Simulation summary

Formula & Symmetry & Method & Calculated bandgap energy [eV] \\
\hline
GaZn₂Au₂Sc & P3̄m1, #164 & HSE & 0.00 \\